Simulation summary

| Formula | Space group | System | Functional | Remark | Isotropic part of the zinc-67 hyperfine coupling [MHz] | Zn-67 anisotropic HFCC A_dip (A∥ = A_iso + 2A_dip) [MHz] |
|---|---|---|---|---|---|---|
| zinc monoxide | - | In_Zn–V_Zn center, charge 0, spin 1/2, about C1 symmetry, nucleus: Zn with 4 O at 1.94 to 2.00 Å, 2.0 Å from the atom with the most spin | PBEsol on HSE06 geometries | the isotropic part lacks core polarization | -13.8 | -2.03 |
| indium gallium zinc oxide | P2/m, no. 10 | Sn_Ga–V_Zn center, Ga and Zn ordered in rows, charge 0, spin 1/2, about C1 symmetry, nucleus: Zn with 4 O at 1.96 to 2.01 Å, 4.4 Å from the atom with the most spin | PBEsol on HSE06 geometries | this charge is never the stable one; the isotropic part lacks core polarization | -4.46 | 1.20 |